non-SCC DFTB (tight binding) run on α-cristobalite SiO2 in P41212 finished: energy relative to the Pna21 structure = 0.020 meV/atom